First-principles data

## wurtzite gallium mononitride (P6₃mc), pair made of cadmium incorporated on the gallium sublattice and tin incorporated on the gallium sublattice, charge +1, spin 1/2, about Cs symmetry, nucleus: Ga with 4 N at 1.92 to 1.98 Å, 5.2 Å from the atom with the most spin, mean of 2 alike
HSE06 results
remark: the isotropic part lacks core polarization
⁶⁹Ga principal hyperfine coupling constant (smallest in magnitude): -9.11 MHz
⁶⁹Ga principal hyperfine coupling constant (second largest in magnitude): -16.5 MHz
principal value of A(⁶⁹Ga) with the greatest magnitude: -16.6 MHz

## β-gallium sesquioxide (C2/m), pair made of zinc incorporated on the gallium sublattice and a hydrogen interstitial defect, charge +1, spin 1/2, on the Ga site with 4 O at a mean 1.84 Å, about C1 symmetry, nucleus: Ga with 4 O at 1.81 to 1.86 Å, 3.3 Å from the atom with the most spin
HSE06 results
remark: the isotropic part lacks core polarization
⁶⁹Ga principal hyperfine coupling constant (smallest in magnitude): -25.9 MHz
⁶⁹Ga principal hyperfine coupling constant (second largest in magnitude): -27.0 MHz
principal value of A(⁶⁹Ga) with the greatest magnitude: -27.7 MHz